Simulation summary

* thermal (plasma-free) ALD of Ru on Ru(10$\bar{1}$5), Ru(chd)(CO)$_3$ + NH$_3$ chemistry, doses: 10 Pa for 2 s then 100 Pa for 10 s, with 5 s purges, chd: 1,3-cyclohexadiene: a mean-field microkinetic model on optB88-vdW//rev-vdW-DF2 (worse than guessing on published processes) (remark: this model missed its lab check; every site acts as a step edge in the model; the precursor already loosens a ligand as it lands; the model has no sink for the precursor's carbon, so any that stays limits growth; unlimited, CVD-like growth from an endless supply of gas, with solid C favoured) net growth per cycle of ruthenium at a deposition temperature of 200 °C 1.1 atoms/nm², net growth per cycle of ruthenium at a deposition temperature of 300 °C 1600 atoms/nm², net growth per cycle of ruthenium at a deposition temperature of 400 °C 4600 atoms/nm²